We ran LDA on AuCu4Ag2In2 in C2/m and found that its volume is 14.9 Å³ per atom.
We ran PET-OMat-S+D3(BJ) (machine-learned potential) on ordered RuAl1.5Ga0.5 in C2 and found that its volume is 13.7 Å³ per atom.